{"formula": "rhombohedral ordered Bi₂Te₁.₅Se₁.₅", "sg": "R3m, rhombohedral", "case": "temperature: 600, bands: hse06, doping: 19", "xc": "Boltzmann transport at a constant relaxation time (r2SCAN's bands fitted to HSE06's, with spin-orbit coupling)", "CRTA Seebeck coefficient α at n_h = 10¹⁹ cm⁻³ and T = 600 K [uV/K]": 283, "hole conductivity effective mass at 600 K and a carrier concentration of 10¹⁹ cm⁻³ [m_0]": 0.26, "p-type complexity factor N_v*K* at 600 K and p = 10¹⁹ cm⁻³": 6.0, "power factor S²σ at optimal hole doping at 600 K for a relaxation time of 10 fs [μW/(cm K²)]": 30.1, "(S²σ)_max for hole doping along the highest-PF axis (CRTA, τ = 10 fs, T = 600 K) [μW/(cm K²)]": 36.2, "peak σS² along the most favourable axis relative to σS² along the least favourable axis at equal p-type doping (600 K)": 2.0}
{"formula": "monoclinic ordered AgTe₀.₅S₁.₅", "sg": "Cc, monoclinic", "case": "temperature: 600, bands: hse06, doping: 19", "xc": "Boltzmann transport at a constant relaxation time (r2SCAN's bands fitted to HSE06's, with spin-orbit coupling)", "CRTA Seebeck coefficient α at n_h = 10¹⁹ cm⁻³ and T = 600 K [uV/K]": 477, "hole conductivity effective mass at 600 K and a carrier concentration of 10¹⁹ cm⁻³ [m_0]": 1.56, "p-type complexity factor N_v*K* at 600 K and p = 10¹⁹ cm⁻³": 1.5, "power factor S²σ at optimal hole doping at 600 K for a relaxation time of 10 fs [μW/(cm K²)]": 20.9, "(S²σ)_max for hole doping along the highest-PF axis (CRTA, τ = 10 fs, T = 600 K) [μW/(cm K²)]": 35.9, "peak σS² along the most favourable axis relative to σS² along the least favourable axis at equal p-type doping (600 K)": 3.5}
{"formula": "tetragonal LaCuOTe", "sg": "P4/nmm, tetragonal", "case": "temperature: 600, bands: hse06, doping: 19", "xc": "Boltzmann transport at a constant relaxation time (r2SCAN's bands fitted to HSE06's, with spin-orbit coupling)", "CRTA Seebeck coefficient α at n_h = 10¹⁹ cm⁻³ and T = 600 K [uV/K]": 342, "hole conductivity effective mass at 600 K and a carrier concentration of 10¹⁹ cm⁻³ [m_0]": 0.61, "p-type complexity factor N_v*K* at 600 K and p = 10¹⁹ cm⁻³": 1.3, "power factor S²σ at optimal hole doping at 600 K for a relaxation time of 10 fs [μW/(cm K²)]": 12.5, "(S²σ)_max for hole doping along the highest-PF axis (CRTA, τ = 10 fs, T = 600 K) [μW/(cm K²)]": 18.2, "peak σS² along the most favourable axis relative to σS² along the least favourable axis at equal p-type doping (600 K)": 14.5}